| Compound | Space group | Theory | Reflectance trough wavelength [nm] | Reflectivity at the bottom of the spectral dip [%] |
|---|---|---|---|---|
| Sc₃IrZn | Cmcm, #63 | r2SCAN | 420 | 34 |
| Ti₆GeBi₂ | P6̄2m, #189 | r2SCAN | 500 | 42 |
| DyCoGa₅ | P4/mmm, #123 | r2SCAN | 620 | 51 |
| LaNb6Sn6 | P6/mmm | r2SCAN | 480 | 45 |
| BiPd₆O₈ | Fm3̄m, #225 | r2SCAN | 540 | 30 |
| Sc₅Ni₂Ge | I4/mcm, #140 | r2SCAN | 490 | 44 |
| Cs₂TlTeSe | P2₁/m, #11 | r2SCAN+rVV10 | 690 | 15 |
| Sc5RhCu4 | P4/mmm | r2SCAN | 460 | 29 |